Calculated properties

Q: What does optB88-vdW give for CuAgZn4In2Se8 (space group Amm2, No. 38)?
A: The mean electron mass is 0.04 m_e.

Task: estimate the PBE+D3(BJ) result for a two-dimensional structure of SnSSe (space group P2/m, No. 10) (3 layers).
Answer: mean electron mass 0.37 m_e

Q: What does r2SCAN give for M-YTaO4 (remark: doubtful)?
A: The mean electron mass is 1.37 m_e.

Q: What does r2SCAN+rVV10 give for a two-dimensional structure of SnO (space group Pmn21, No. 31) (3 layers)?
A: The mean electron mass is 0.37 m_e.